1. cubic tantalum (space group Im-3m, #229), unsupported nanowire of diameter 0.83 nm with its axis along [110], made, longitudinal transport at 300 K, 14 atoms per period: PBEsol on rescaled r2SCAN geometries (remark: not checked against measurements; functionals differ widely on its moments) ballistic Landauer conductance 5.98 G₀, specific ballistic conductance Gb/A 0.869 ×10¹⁵ S/m², ballistic conductance per area normalized to the bulk value 0.485, ratio of electrical conductivity to that of the bulk for a common constant relaxation time 0.253
2. tetragonal niobium arsenide (space group I41md, #109), unsupported nanowire of diameter 0.43 nm with its axis along [110], made, periodic Nb2As2 cell of 4 atoms, current parallel to the wire, at 300 K: r²SCAN (remark: not checked against measurements; magnetic here, unlike the bulk, perhaps spuriously) ballistic conductance for a Fermi level shift of -0.2 eV 1.48 G₀, ballistic conductance for a Fermi level shift of -0.1 eV 1.50 G₀, ballistic conductance for a Fermi level shift of +0.1 eV 1.51 G₀, ballistic conductance for a Fermi level shift of +0.2 eV 1.73 G₀
3. cubic iridium (space group Fm-3m, #225), unsupported nanowire of diameter 0.92 nm with its axis along [111], made, longitudinal transport at 300 K, 31 atoms per period: RPBE on rescaled r2SCAN geometries (remark: not checked against measurements; a lower magnetic state may have been missed; functionals differ widely on its moments) ballistic Landauer conductance 6.80 G₀, specific ballistic conductance Gb/A 0.779 ×10¹⁵ S/m², ballistic conductance per area normalized to the bulk value 0.415, ratio of electrical conductivity to that of the bulk for a common constant relaxation time 0.117, majority-spin fraction of the ballistic conductance 52 %
4. cubic intermetallic IrAl (space group Pm-3m, #221), unsupported nanowire of diameter 0.8 nm with its axis along [110], made, periodic Al8Ir8 cell of 16 atoms, current parallel to the wire, at 300 K: r²SCAN (remark: not checked against measurements) ballistic Landauer conductance 4.46 G₀, specific ballistic conductance Gb/A 0.682 ×10¹⁵ S/m², ballistic conductance per area normalized to the bulk value 2.23, ratio of electrical conductivity to that of the bulk for a common constant relaxation time 1.63
5. hexagonal osmium (space group P63/mmc, #194), unsupported nanowire of diameter 1.65 nm with its axis along [10-10], made, longitudinal transport at 300 K, 72 atoms per period: RPBE on rescaled r2SCAN geometries (remark: not checked against measurements; the k-mesh may miscount a channel) ballistic conductance for a Fermi level shift of -0.2 eV 12.8 G₀, ballistic conductance for a Fermi level shift of -0.1 eV 13.8 G₀, ballistic conductance for a Fermi level shift of +0.1 eV 12.1 G₀, ballistic conductance for a Fermi level shift of +0.2 eV 13.1 G₀
6. tetragonal molybdenum disilicide (space group I4/mmm, #139), unsupported nanowire of diameter 1.06 nm with its axis along [100], made, periodic Mo7Si14 cell of 21 atoms, current parallel to the wire, at 300 K: PBEsol on rescaled r2SCAN geometries (remark: not checked against measurements; functionals differ widely on its moments; its moments gain little, and may vanish with more k-points) ballistic Landauer conductance 5.92 G₀, specific ballistic conductance Gb/A 0.526 ×10¹⁵ S/m², ballistic conductance per area normalized to the bulk value 4.47, ratio of electrical conductivity to that of the bulk for a common constant relaxation time 2.65
7. Ru (space group P63/mmc), free-standing 0.94 nm diameter [2-1-10] nanowire, 14 atoms per repeat, 300 K, current along the wire: PBEsol + non-self-consistent spin-orbit coupling on rescaled r2SCAN geometries (remark: not checked against measurements; functionals differ widely on its moments; its moments gain little, and may vanish with more k-points) ballistic Landauer conductance 15.2 G₀, specific ballistic conductance Gb/A 1.70 ×10¹⁵ S/m², ballistic conductance per area normalized to the bulk value 1.17, ratio of electrical conductivity to that of the bulk for a common constant relaxation time 0.658
8. Ag (space group Fm-3m), free-standing 0.77 nm diameter [111] nanowire, 19 atoms per repeat, 300 K, current along the wire: PBEsol on rescaled r2SCAN geometries (remark: not checked against measurements) ballistic Landauer conductance 5.88 G₀, specific ballistic conductance Gb/A 1.01 ×10¹⁵ S/m², ballistic conductance per area normalized to the bulk value 1.15, ratio of electrical conductivity to that of the bulk for a common constant relaxation time 0.833
9. cubic aluminum (space group Fm-3m, #225), unsupported nanowire of diameter 0.87 nm with its axis along [100], made, longitudinal transport at 300 K, 15 atoms per period: PBEsol on rescaled r2SCAN geometries (remark: not checked against measurements) ballistic Landauer conductance 8.02 G₀, specific ballistic conductance Gb/A 1.03 ×10¹⁵ S/m², ballistic conductance per area normalized to the bulk value 0.663, ratio of electrical conductivity to that of the bulk for a common constant relaxation time 0.451
10. cubic gold (space group Fm-3m, #225), unsupported nanowire of diameter 1.07 nm with its axis along [100], made, longitudinal transport at 300 K, 21 atoms per period: r²SCAN (remark: not checked against measurements) ballistic Landauer conductance 10.9 G₀, specific ballistic conductance Gb/A 0.944 ×10¹⁵ S/m², ballistic conductance per area normalized to the bulk value 1.09, ratio of electrical conductivity to that of the bulk for a common constant relaxation time 0.923
11. hexagonal molybdenum phosphide (space group P-6m2, #187), unsupported nanowire of diameter 0.48 nm with its axis along [0001], made, periodic Mo2P2 cell of 4 atoms, current parallel to the wire, at 300 K: PBEsol + non-self-consistent spin-orbit coupling on rescaled r2SCAN geometries (remark: not checked against measurements; partly reconstructed from the ideal cut; gapped, so only thermal carriers conduct and the value is very unsure) ballistic Landauer conductance 0.0040 G₀, specific ballistic conductance Gb/A 0.0017 ×10¹⁵ S/m², ballistic conductance per area normalized to the bulk value 0.0023, ratio of electrical conductivity to that of the bulk for a common constant relaxation time 0.0007
12. cubic molybdenum (space group Im-3m, #229), unsupported nanowire of diameter 0.62 nm with its axis along [100], made, longitudinal transport at 300 K, 6 atoms per period: r²SCAN (remark: not checked against measurements; very sensitive to the Fermi level) ballistic Landauer conductance 3.48 G₀, specific ballistic conductance Gb/A 0.903 ×10¹⁵ S/m², ballistic conductance per area normalized to the bulk value 0.734, ratio of electrical conductivity to that of the bulk for a common constant relaxation time 0.443
13. cubic scandium trialuminide (space group Pm-3m, #221), unsupported nanowire of diameter 0.92 nm with its axis along [100], made, periodic Al12Sc4 cell of 16 atoms, current parallel to the wire, at 300 K: RPBE on rescaled r2SCAN geometries (remark: not checked against measurements; very sensitive to the Fermi level) ballistic conductance for a Fermi level shift of -0.2 eV 4.20 G₀, ballistic conductance for a Fermi level shift of -0.1 eV 5.67 G₀, ballistic conductance for a Fermi level shift of +0.1 eV 3.82 G₀, ballistic conductance for a Fermi level shift of +0.2 eV 5.52 G₀
14. cubic nickel monoaluminide (space group Pm-3m, #221), unsupported nanowire of diameter 0.42 nm with its axis along [111], made, periodic Al3Ni3 cell of 6 atoms, current parallel to the wire, at 300 K: PBEsol on rescaled r2SCAN geometries (remark: not checked against measurements) ballistic Landauer conductance 3.17 G₀, specific ballistic conductance Gb/A 1.73 ×10¹⁵ S/m², ballistic conductance per area normalized to the bulk value 1.60, ratio of electrical conductivity to that of the bulk for a common constant relaxation time 1.59
15. orthorhombic titanium monosilicide (space group Pnma, #62), unsupported nanowire of diameter 0.48 nm with its axis along [001], made, periodic Ti3Si3 cell of 6 atoms, current parallel to the wire, at 300 K: PBEsol on rescaled r2SCAN geometries (remark: not checked against measurements; partly reconstructed from the ideal cut; functionals differ widely on its moments) ballistic conductance for a Fermi level shift of -0.2 eV 2.20 G₀, ballistic conductance for a Fermi level shift of -0.1 eV 2.03 G₀, ballistic conductance for a Fermi level shift of +0.1 eV 1.99 G₀, ballistic conductance for a Fermi level shift of +0.2 eV 1.98 G₀
16. cubic rhodium aluminide (space group Pm-3m, #221), unsupported nanowire of diameter 1.83 nm with its axis along [110], made, periodic Al42Rh42 cell of 84 atoms, current parallel to the wire, at 300 K: RPBE on rescaled r2SCAN geometries (remark: not checked against measurements; the k-mesh may miscount a channel) ballistic conductance for a Fermi level shift of -0.2 eV 9.60 G₀, ballistic conductance for a Fermi level shift of -0.1 eV 9.49 G₀, ballistic conductance for a Fermi level shift of +0.1 eV 12.1 G₀, ballistic conductance for a Fermi level shift of +0.2 eV 13.9 G₀
17. cubic platinum (space group Fm-3m, #225), unsupported nanowire of diameter 1.95 nm with its axis along [110], made, longitudinal transport at 300 K, 55 atoms per period: PBEsol (remark: not checked against measurements; the k-mesh may miscount a channel) ballistic Landauer conductance 52.6 G₀, specific ballistic conductance Gb/A 1.37 ×10¹⁵ S/m², ballistic conductance per area normalized to the bulk value 0.639, ratio of electrical conductivity to that of the bulk for a common constant relaxation time 0.418
18. cubic copper (space group Fm-3m, #225), unsupported nanowire of diameter 0.92 nm with its axis along [100], made, longitudinal transport at 300 K, 21 atoms per period: RPBE on rescaled r2SCAN geometries (remark: not checked against measurements) ballistic conductance for a Fermi level shift of -0.2 eV 8.12 G₀, ballistic conductance for a Fermi level shift of -0.1 eV 9.71 G₀, ballistic conductance for a Fermi level shift of +0.1 eV 9.45 G₀, ballistic conductance for a Fermi level shift of +0.2 eV 8.18 G₀
19. Co (space group Fm-3m), free-standing 0.73 nm diameter [100] nanowire, 14 atoms per repeat, 300 K, current along the wire: PBEsol (remark: not checked against measurements) ballistic conductance for a Fermi level shift of -0.2 eV 7.54 G₀, ballistic conductance for a Fermi level shift of -0.1 eV 6.34 G₀, ballistic conductance for a Fermi level shift of +0.1 eV 5.55 G₀, ballistic conductance for a Fermi level shift of +0.2 eV 5.80 G₀
20. ZrN (space group Fm-3m), free-standing 0.61 nm diameter [110] nanowire, 8 atoms per repeat, as Zr4N4, 300 K, current along the wire: RPBE on rescaled r2SCAN geometries (remark: not checked against measurements; gapped, so only thermal carriers conduct and the value is very unsure) ballistic Landauer conductance 0.386 G₀, specific ballistic conductance Gb/A 0.0993 ×10¹⁵ S/m², ballistic conductance per area normalized to the bulk value 0.0892, ratio of electrical conductivity to that of the bulk for a common constant relaxation time 0.0179, max(Gup, G_down)/G_total in the ballistic limit 50 %
21. VSi2 (space group P6222), free-standing 0.65 nm diameter [2-1-10] nanowire, 12 atoms per repeat, as V4Si8, 300 K, current along the wire: RPBE on rescaled r2SCAN geometries (remark: not checked against measurements; partly reconstructed from the ideal cut; functionals differ widely on its moments) ballistic conductance for a Fermi level shift of -0.2 eV 2.00 G₀, ballistic conductance for a Fermi level shift of -0.1 eV 2.10 G₀, ballistic conductance for a Fermi level shift of +0.1 eV 1.52 G₀, ballistic conductance for a Fermi level shift of +0.2 eV 1.54 G₀
22. cubic ruthenium aluminide (space group Pm-3m, #221), unsupported nanowire of diameter 0.49 nm with its axis along [110], made, periodic Al3Ru3 cell of 6 atoms, current parallel to the wire, at 300 K: PBEsol on rescaled r2SCAN geometries (remark: not checked against measurements; partly reconstructed from the ideal cut; functionals differ widely on its moments; its moments gain little, and may vanish with more k-points) ballistic Landauer conductance 1.19 G₀, specific ballistic conductance Gb/A 0.491 ×10¹⁵ S/m², ballistic conductance per area normalized to the bulk value 0.358, ratio of electrical conductivity to that of the bulk for a common constant relaxation time 0.190, majority-spin fraction of the ballistic conductance 56 %
23. RhSi (space group P213), free-standing 0.86 nm diameter [110] nanowire, 30 atoms per repeat, as Rh15Si15, 300 K, current along the wire: PBEsol + non-self-consistent spin-orbit coupling on rescaled r2SCAN geometries (remark: not checked against measurements; functionals differ widely on its moments; the k-mesh may miscount a channel) ballistic Landauer conductance 1.47 G₀, specific ballistic conductance Gb/A 0.197 ×10¹⁵ S/m², ballistic conductance per area normalized to the bulk value 1.99, ratio of electrical conductivity to that of the bulk for a common constant relaxation time 0.853
24. cubic niobium (space group Im-3m, #229), unsupported nanowire of diameter 0.99 nm with its axis along [111], made, longitudinal transport at 300 K, 12 atoms per period: r²SCAN (remark: not checked against measurements; the relaxation wasn't fully converged; magnetic here, unlike the bulk, perhaps spuriously; functionals differ widely on its moments) ballistic conductance for a Fermi level shift of -0.2 eV 11.2 G₀, ballistic conductance for a Fermi level shift of -0.1 eV 9.88 G₀, ballistic conductance for a Fermi level shift of +0.1 eV 11.2 G₀, ballistic conductance for a Fermi level shift of +0.2 eV 11.0 G₀